Computed values

Crystal, Space group, Method, Enthalpy of formation [eV/atom]
Mg3HgZn2S2Se4, P1, r²SCAN, -1.08